Simulation summary

Within r2SCAN meta-GGA, La3Hf2N6 [I4/mmm] is found to have an average volume per atom of 16.0 Å3/atom. Within r2SCAN meta-GGA, Rb3Li2ZnF9 [P-3m1] is found to have an average volume per atom of 14.2 Å3/atom.